Crystal & Symmetry & Functional & Remark & Energy of mixing from Mn3FeB4 and Re3FeB4 in the Pm structure [meV/atom] \\
\hline
B$_4$FeMnRe$_2$ & Pm, monoclinic & AM05 & doubtful: it includes the strain energy of another functional's geometry & -7.057 \\